{"formula": "RuSF2", "sg": "C2/m", "xc": "r²SCAN+rVV10", "theoretical minimum direct energy gap [eV]": 1.73}